Computed values

| formula | symmetry | method | formation energy [eV per atom] |
|---|---|---|---|
| Sr2ScTaO6 | P4/mmm | SevenNet-0 (machine-learned potential) | -3.19 |